First-principles data

At the MACE-MPA-0 (machine-learned potential) level, CaPb2SnTe4 (space group P4/mmm) (ε_biax = +2.4% in the (001) plane) shows a strain energy E_s of 11.12 meV atom⁻¹ and an average in-plane stress (tensile positive) of 2.051 GPa.

According to r2SCAN, InGa3P4 (space group Amm2) has a ⟨ε_∞⟩ of 8.975 and a long-wavelength index of refraction (isotropic average) of 2.996.

According to rev-vdW-DF2, InCuSe2 (space group R-3m) (on the lattice of YCuSe2) (remark: doubtful: the pseudopotential, basis or grid may have caused an error) has a lowest optical-branch frequency at the BZ center (negative for an imaginary mode) of 87.83 cm-1.

At the HSE06 level, ScHfRuPt (space group F-43m) (remark: without LO-TO splitting) shows a top zone-centre optical mode of 245 cm-1.

According to PBEsol, Mg2PbSnSe4 (space group Pmm2) (remark: without LO-TO splitting) has a top zone-centre optical mode of 227 cm-1.

At the MACE-MPA-0 (machine-learned potential) level, CdHgZn2S4 (space group R3m) shows a V/N of 23.4 Å³ per atom.

According to HSE06, In2Sc3P5 (space group C2/m) has a DOS near E_F (about ±0.4 eV) of 0.113 states/eV per atom.

At the SevenNet-l3i5 (machine-learned potential) level, MgPb2S2Se (space group Immm) shows a bulk modulus B_0 of 57 GPa.

At the PBEsol level, Li2Ba2ZrS5 (space group C2/m) (-1% biaxial strain in the (001) plane) shows a calculated band-gap energy of 0.83 eV.

At the r2SCAN level, VB2 (space group R-3m) (+1.6% uniaxial strain along [0001]) shows a mean ε_trans of -0.289 %.

According to PBEsol, In4Al2As3Bi3 (space group P3m1) has a lowest optical-branch frequency at the BZ center (negative for an imaginary mode) of 15.43 cm-1.

According to PET-OMat-S (machine-learned potential), CsLi2AsBr6 (space group R-3) has a V/N of 35.4 Å³ per atom.

At the AM05 level, TiWRu4Al2 (space group P4/mmm) shows a V/N of 13.8 Å³ per atom.

According to PBEsol, NaInS2 (space group C2) has a static k value of 12.9.

At the r2SCAN level, Cd3SnS2Se2 (space group Cmmm) shows a V/N of 22.7 Å³ per atom.

According to PBEsol, Y3TaN4 (space group Cmmm) has a V/N of 12.9 Å³ per atom.

According to PBEsol, YZn2AlGa (space group F222) has a calculated band-gap energy of 0.00 eV.

At the PBEsol+SOC level, NbW2Ir3 (space group P4/mmm) shows a calculated band-gap energy of 0.00 eV.

According to r2SCAN, ScNi (space group Pm-3m) (remark: without LO-TO splitting) has a top zone-centre optical mode of 201 cm-1.

At the PET-OMat-S (machine-learned potential) level, PbSnSSe (space group P2/m) (uniaxial [100] strain of -1.5%) shows a strain energy E_s of 0.827 meV atom⁻¹ and a uniaxial stress σ (positive in tension) of -0.634 GPa.

At the r2SCAN+SOC level, NbWMoSi6 (space group Fmm2) shows a DOS near E_F (about ±0.2 eV) of 0.273 states/eV per atom.

According to M06-SX, Zn2GaPN4 (space group I-4) has a calculated direct gap E_g,dir of 4.804 eV.

At the HSE06 level, BaPtInSn2 (space group Imm2) shows a Debye temperature from elastic constants of 196.7 K.

At the r2SCAN level, Pt8Co2ZnHg (space group I4/mmm) shows a density ρ of 18.16 g/cc, a mean nearest-neighbor separation of 2.696 angstrom, a lattice parameter a of 3.912 angstrom, a length of lattice vector c of 23.24 angstrom and an avg. NN distance at the Co site (12 neighbors) of 2.673 angstrom.

According to MACE-MPA-0 (machine-learned potential), Al6N2P3As (space group P3m1) has a bulk modulus B_0 of 101 GPa.

According to LDA, ScC2 (space group P6/mmm) has a DOS near E_F (about ±0.2 eV) of 0.340 states/eV per atom and a mean carrier speed at the Fermi energy of 6.450 10⁵ m/s.

At the MACE-MPA-0 (machine-learned potential) level, NbIr3Si4 (space group R3) (remark: without LO-TO splitting) shows a top zone-centre optical mode of 395 cm-1.

At the LDA level, Mo3B4 (space group Immm) shows a DOS near E_F (about ±0.2 eV) of 0.448 states/eV per atom.

At the rev-vdW-DF2 level, Pd2Ni4ZnCd5 (space group I4/mmm) shows a DOS near E_F (about ±0.4 eV) of 0.432 states/eV per atom.

According to r2SCAN, Hf6Mn3Ni2Ir (space group Immm) has an avg. distance from Ni to its 8 NNs of 2.735 angstrom.

At the r2SCAN level, HgZn4Te5 (space group I-4) shows a formation energy of -0.49 eV per atom.

According to PET-MAD-S 1.6 (machine-learned potential), MgCuZn2 (space group P63/mmc) (remark: without LO-TO splitting) has a top zone-centre optical mode of 289 cm-1.